Calculated properties

rev-vdW-DF2 run on KTlO₂ (space group R3̄m) finished: D_calc = 7.19 g/cm3, E_hull (compound itself excluded from the hull) = -138 meV atom⁻¹
r²SCAN+U run on Cr₂V₇O₁₀ (space group P1̄) finished: D_calc = 5.28 g/cm3
DFT (r2SCAN) run on Mn₁₈Al₁₉Si₁₇ (space group P4mm) finished: D_calc = 5.09 g/cm3, E_hull (compound itself excluded from the hull) = 13 meV atom⁻¹, crystal binding energy relative to isolated atoms = 4.11 eV/atom, density of states at the Fermi level = 0.22 per eV per atom
DFT (PBE) run on MgMnN₂ (space group Fd3̄m) finished: D_calc = 4.85 g/cm3, E_hull (compound itself excluded from the hull) = 6 meV atom⁻¹, crystal binding energy relative to isolated atoms = 4.56 eV/atom
rev-vdW-DF2 run on Ge₂H₃ICl₂ (space group P1) finished: D_calc = 3.13 g/cm3
DFT (PBE) run on Ta3Ru2Si3 (space group Cmcm) finished: D_calc = 11.38 g/cm3, E_hull (compound itself excluded from the hull) = 58 meV atom⁻¹, crystal binding energy relative to isolated atoms = 7.03 eV/atom, density of states at the Fermi level = 0.49 per eV per atom
DFT (r2SCAN) run on Li4Al3H13 (space group I-43m) finished: D_calc = 0.85 g/cm3, E_hull (compound itself excluded from the hull) = 63 meV atom⁻¹, crystal binding energy relative to isolated atoms = 2.56 eV/atom
DFT (PBE) run on half-Heusler ZrPtPb finished: D_calc = 11.90 g/cm3, E_hull (compound itself excluded from the hull) = 14 meV atom⁻¹, crystal binding energy relative to isolated atoms = 5.61 eV/atom